{"compound": "amorphous Si3N4 with 4.3 NH2 and 4.3 NH per nm²", "system": "reaction RuCpEt(CO)2 → Ru(C5H5)Et(CO)* + CO (RuCpEt(CO)2 = dicarbonyl(cyclopentadienyl)(ethyl)ruthenium) at a full inhibitor layer of acetic acid (bound by AcOH + NH2* → C2H3O2* + NH3; 4.3 per nm²), less one molecule per cell,, 1.16 nm² cell, gas at 10 Pa", "method": "transition-state theory on ωB97M-V//r2SCAN+rVV10", "remark": "not checked against measurements; an unconfirmed saddle; its edge-sharing tetrahedra may be unusually reactive; one patch of a glass that a learned potential made; the separated products may be too high; the slab has a lower form; with estimated vibrations", "log10 of the net rate per site in s⁻¹ at 150 °C, ignoring competing reactions": -14.7, "log10 of the net rate per site in s⁻¹ at 250 °C, ignoring competing reactions": -12.0, "log10 of the net rate per site in s⁻¹ at 350 °C, ignoring competing reactions": -10.2}